DFT results

MoPdSi2 (space group P4/mmm) by r²SCAN+SOC → θ_D from the mean sound velocity 251.3 K
AlCu (space group P6_3/mmc) by r2SCAN → θ_D from the mean sound velocity 457.6 K
rock-salt lanthanum monoselenide (space group Fm-3m) by r2SCAN → θ_D from the mean sound velocity 252.6 K [measured: Debye temperature = 231 K (NaCl type, calorimetric, from specific heat at helium temperatures)]
ScAlGaN3 (space group P3m1) by PBEsol → θ_D from the mean sound velocity 807.1 K
TiVC2 (space group P4/mmm) by PBEsol → θ_D from the mean sound velocity 977.3 K
Ru3Ni (space group P-6m2) by PBEsol → θ_D from the mean sound velocity 525.1 K
CdPt (space group P-6m2) by PBEsol → θ_D from the mean sound velocity 241.0 K
WAlN2 (space group P3m1) by PBEsol → θ_D from the mean sound velocity 504.4 K
AlB2-type vanadium diboride (space group P6/mmm) by PBEsol → θ_D from the mean sound velocity 1162 K [measured: Debye temperature = 693 K (calorimetric, low-temperature heat capacity)]
Ta2TiC3 (space group Immm) by PBEsol → θ_D from the mean sound velocity 662.8 K
silica (space group Cc), at 3 gigapascals by PBEsol → θ_D from the mean sound velocity 334.0 K [measured: SiO2 (hexagonal, P3121) at ambient pressure: Debye temperature = 602 K (from elastic constants, from elastic data)]
Al2AsP (space group P-4m2) by LDA → θ_D from the mean sound velocity 450.2 K
WGeC2 (space group P-4m2) by PBEsol → θ_D from the mean sound velocity 408.2 K
MgPb3Se4 (space group Pm-3m) by PET-OMAD-S (machine-learned potential) → θ_D from the mean sound velocity 205.4 K
chalcopyrite lithium gallium telluride, at 2 gigapascals by PBEsol → θ_D from the mean sound velocity 172.2 K
CsCl-type PdCa by LDA → θ_D from the mean sound velocity 243.4 K
InAlP2 (space group P3m1) by PBEsol → θ_D from the mean sound velocity 369.9 K
RuCuAl (space group I4mm) by PBEsol → θ_D from the mean sound velocity 407.3 K
L10 PtZn by PBEsol → θ_D from the mean sound velocity 304.2 K
L10 AuCu, at 3 gigapascals by PBEsol → θ_D from the mean sound velocity 226.7 K
GeSi3 (space group P-4m2), ε_biax = -1.6% in the (001) plane by PBEsol → θ_D from the mean sound velocity 523.0 K
TiAgAl2 (space group P4/mmm) by PBEsol → θ_D from the mean sound velocity 454.6 K
B2 MgAu by optB88-vdW → θ_D from the mean sound velocity 222.0 K
ScInN2 (space group P4/nmm) by PBEsol → θ_D from the mean sound velocity 624.3 K
platinum by PBEsol → θ_D from the mean sound velocity 240.6 K [measured: Debye temperature = 234 K (bulk value, not surface)]
lanthanum scandate (space group P-6m2) by vdW-DF-C09 → θ_D from the mean sound velocity 368.2 K
B2 ZrRu (space group Pm-3m) by r2SCAN → θ_D from the mean sound velocity 397.9 K
NbIr2Al (space group P4/mmm) by PBEsol → θ_D from the mean sound velocity 422.1 K
BaAlSiH (space group Cm) by PBEsol → θ_D from the mean sound velocity 389.6 K
wurtzite AlN (space group P63mc), at 4.5 GPa by PBEsol → θ_D from the mean sound velocity 915.2 K [measured: AlN (P63mc) at ambient pressure: Debye temperature = 950 K]
RhIrAl2 (space group P4/mmm) by PBEsol → θ_D from the mean sound velocity 437.4 K
RuIrAgCu (space group P3m1) by r2SCAN → θ_D from the mean sound velocity 339.4 K